HSE predicts that a nitrogen–aluminum divacancy (Va_N–Va_Al) in AlN (charge +1, spin 1/2, about C1 symmetry, nucleus: Al with 4 N at 1.86 to 1.89 Å, 1.86 Å from the atom with the most spin) has a quadrupole coupling eQVzz/h of ²⁷Al of -3.02 MHz, a field-gradient asymmetry η of 0.29, a net spin on the atom (in its Voronoi cell) of 0.002 electrons, a net s spin on the atom (in its PAW sphere) of -0.003 electrons, a net p spin on the atom (in its PAW sphere) of -0.005 electrons and a net d spin on the atom (in its PAW sphere) of 0.005 electrons.

HSE gives interstitial O in α-Al2O3 (space group R-3c) (charge +1, spin 1/2, about C1 symmetry, nucleus: Al with 6 O at 1.75 to 1.94 Å, 1.76 Å from the atom with the most spin) a quadrupole coupling eQVzz/h of ²⁷Al of -12.3 MHz, a field-gradient asymmetry η of 0.21, a net spin on the atom (in its Voronoi cell) of -0.006 electrons, a net s spin on the atom (in its PAW sphere) of -0.003 electrons, a net p spin on the atom (in its PAW sphere) of -0.004 electrons and a net d spin on the atom (in its PAW sphere) of -0.001 electrons.